First-principles data

Formula & Symmetry & Case & Method & Computed electronic band gap [eV] \\
\hline
Al2SeS & P-6m2 & +1.6% biaxial strain in the (0001) plane & PBEsol0 & 2.53 \\